First-principles data

PBE predicts that SnZnO2 (space group R-3m) (remark: doubtful: the gap is so narrow that the bands may be crossed or inverted) has a calculated Eg (direct) of 0.492 eV.
GLLB-SC predicts that InScO3 (space group C2/m) (P = 2.5 GPa) has a calculated Eg (direct) of 5.631 eV.